Within GAM, NiZrGeAs(100) surface (P4/nmm, no. 129) (7.4 Å thin film) is found to have a vacuum work function of 4.23 eV. Within r2SCAN, Y4ZnGa3(100) surface (Imm2, no. 44) (7.9 Å thin film) is found to have a vacuum work function of 3.15 eV. Within r2SCAN, a slab model of the (100) surface of Ti2NbC (ca. 10 Å thick, in the ordered crystal's own setting, outermost Ti sites occupied by Al) is found to have a vacuum work function of 4.32 eV. Within HSE06, V5MoMn4(101) surface (P4/mmm, no. 123) (11.3 Å thin film) is found to have a vacuum work function of 3.95 eV. The (100) surface of V4NiGa (Cmmm) (7.8 Å film) was studied in HISS+SOC, where its vacuum work function equals 4.32 eV. VMoAs4(010) surface (Cm, no. 8) (9.8 Å thin film) was studied in r2SCAN, where its vacuum work function equals 4.66 eV. ZrFeSb(11-20) surface (P6_3mc, no. 186) (10.8 Å thin film) was studied in HISS (remark: doubtful), where its vacuum work function equals 4.19 eV. Within PBEsol, the (110) surface of Fe3Co2 (P4/mmm) (7.9 Å film) is found to have a vacuum work function of 4.97 eV.